Calculated properties

| Compound | Symmetry | Theory | Result |
|---|---|---|---|
| rhombohedral Ca-Pd-Ag compound Ca2Pd15Ag2 | R-3m | r²SCAN | Im ε_inter at ħω = 0.5 eV 86; Im ε_inter at ħω = 0.75 eV 59; Im ε_inter at ħω = 1 eV 45; Im ε_inter at ħω = 1.25 eV 31; Im ε_inter at ħω = 1.5 eV 23; Im ε_inter at ħω = 2 eV 16 |
| tetragonal ScCo4Si2 (scandium cobalt silicide) | P42/mnm | r²SCAN | Im ε_inter at ħω = 0.5 eV 84; Im ε_inter at ħω = 0.75 eV 51; Im ε_inter at ħω = 1 eV 34; Im ε_inter at ħω = 1.25 eV 29; Im ε_inter at ħω = 1.5 eV 35; Im ε_inter at ħω = 2 eV 27 |
| tetragonal Ti-Nb-V compound TiNbV | P4/nmm | r²SCAN | Im ε_inter at ħω = 0.5 eV 108; Im ε_inter at ħω = 0.75 eV 70; Im ε_inter at ħω = 1 eV 52; Im ε_inter at ħω = 1.25 eV 43; Im ε_inter at ħω = 1.5 eV 30; Im ε_inter at ħω = 2 eV 22 |
| Mg2RuAl | P4mm | r²SCAN | Im ε_inter at ħω = 3 eV 12; Im ε_inter at ħω = 5 eV 6.2 |
| orthorhombic Pd2SnGe (palladium tin germanide) | Pmn21 | r²SCAN | Im ε_inter at ħω = 0.5 eV 39; Im ε_inter at ħω = 0.75 eV 26; Im ε_inter at ħω = 1 eV 32; Im ε_inter at ħω = 1.25 eV 32; Im ε_inter at ħω = 1.5 eV 28; Im ε_inter at ħω = 2 eV 26 |
| tetragonal Rh-Ta-In compound Rh2TaIn | P4/mmm | r²SCAN | Im ε_inter at ħω = 3 eV 16; Im ε_inter at ħω = 5 eV 13 |
| orthorhombic Sc-Ga-Al compound Sc2Ga2Al | Fdd2 | r²SCAN | Im ε_inter at ħω = 0.5 eV 89; Im ε_inter at ħω = 0.75 eV 49; Im ε_inter at ħω = 1 eV 33; Im ε_inter at ħω = 1.25 eV 33; Im ε_inter at ħω = 1.5 eV 27; Im ε_inter at ħω = 2 eV 16 |
| BaPt4Ga4 | P42/nmc | r²SCAN | Im ε_inter at ħω = 3 eV 8.9; Im ε_inter at ħω = 5 eV 6.2 |